wurtzite AlN with Hf on 12.5% of the cation sites and compensating vacancies on 4.17% of the cation sites, stress-free, one quasi-random Al40Hf6N48 cell
functional: PBEsol
remark: the same calculation in HSE06 missed its lab check
calculated electronic band gap (counting any defect levels): 2.72 eV